Simulation summary

- copper substituted for silicon at the (114)[1-10] symmetrical tilt grain boundary in C11b-structured WSi2, substitutional at a Si site 2.6 Å from the GB plane, one solute per 0.82 nm²: r²SCAN (remark: not checked against measurements) E_seg relative to a substitutional site in bulk WSi2 (negative if bound) -0.60 eV